Calculated properties

At the DFT-PBEsol level, a bromine atom occupying a fluorine lattice site (2-fold site) in Ag$_{3}$F$_{7}$Fe [Cmmm] (7.14% Br substitution) (remark: not the ground state) shows a density of states within about 0.4 eV of the Fermi level of 0.443 states/eV per atom, a spin polarisation near the Fermi level of 17.58 %, a net spin moment of the cell of 8.009 μB and a largest spin moment on one atom of 3.685 μB.